4H-SiC [No. 186], Mg_Si-Be_Si associate, on two quasi-cubic Si lattice sites, total spin moment 0 μB in the -2 charge state and 1 μB in the -3 charge state, a metastable rather than ground state in the -3 charge state | HSE06 (remark: the spin is unsure; the pair isn't bound at some charges) | mass-weighted displacement ΔQ between the charge states (-2/-3) 1.33 amu^½ Å | largest displacement of an atom between the charge states (-2/-3) 0.19 Å
alpha-Al₂O₃ [No. 167], point defect W_Al, spin magnetic moments of 2 and 1 μB in charge states -1 and -2, respectively | HSE06 (remark: one charge is never the lowest (negative U); a lower state was found) | mass-weighted displacement ΔQ between the charge states (-1/-2) 5.67 amu^½ Å | largest displacement of an atom between the charge states (-1/-2) 0.54 Å
diamond cubic Si [Fd-3m], S on Si's site next to Zn on Si's site, net spin 1 μB at charge +1 and 0 μB at charge 0 | DD-r²SCAN | mass-weighted displacement ΔQ between the charge states (+1/0) 1.18 amu^½ Å | largest displacement of an atom between the charge states (+1/0) 0.07 Å
β-Si₃N₄, Ti_Si-C_Si associate, total magnetic moment 0 μB for q = -2 and 1 μB for q = -3, metastable configuration at q = -2 | HSE06 (remark: it has rearranged away from the named sites) | mass-weighted displacement ΔQ between the charge states (-2/-3) 1.11 amu^½ Å | largest displacement of an atom between the charge states (-2/-3) 0.11 Å
wurtzite ZnO, point defect As_O, spin magnetic moments of 2 and 1 μB in charge states +1 and 0, respectively | HISS | mass-weighted displacement ΔQ between the charge states (+1/0) 2.67 amu^½ Å | largest displacement of an atom between the charge states (+1/0) 0.22 Å
beta-Ga₂O₃, V_O-Li_Ga associate, Ga site with 4 O neighbours at a mean 1.84 Å and O site with 3 Ga neighbours at a mean 1.91 Å, magnetic moment 1 μ_B at q = +1 and 0 μ_B at q = 0 | HSE06 | mass-weighted displacement ΔQ between the charge states (+1/0) 2.49 amu^½ Å | largest displacement of an atom between the charge states (+1/0) 0.22 Å
wurtzite AlN, Hᵢ-O_N associate, spin magnetic moments of 1 and 0 μB in charge states +1 and 0, respectively | DD-r²SCAN (remark: one charge is never the lowest (negative U)) | mass-weighted displacement ΔQ between the charge states (+1/0) 1.56 amu^½ Å | largest displacement of an atom between the charge states (+1/0) 0.33 Å